Q: What does r²SCAN+rVV10 give for a vacuum-separated ZrO2 (101) slab containing 5 cation planes and constructed from the tetragonal structure (space group P42/nmc) (indexed on a 3.6 × 3.6 × 5.2 Å cell, with 1 HF taken up on each face per 45 Å² cell) (remark: not checked against measurements)?
A: The mean bond length of F bound to 1 cation (at the surface) is 1.95 Å, the mean Bader charge of F bound to 1 cation (at the surface) is -0.73 e, the mean bond length of O bound to 3 cations (at the surface) is 2.17 Å, the mean Bader charge of O bound to 3 cations (at the surface) is -1.34 e, the mean bond length of O bound to 4 cations (at the surface) is 2.22 Å and the mean Bader charge of O bound to 4 cations (at the surface) is -1.34 e.